Simulation summary

Calculations on Zr3RbC2O2 (space group No. 166) with GGA-PBEsol yield a V/N of 13.8 Å3/atom.

Calculations on alpha-HfNI with r2SCAN+rVV10 yield a ΔHf of -1.68 eV/atom.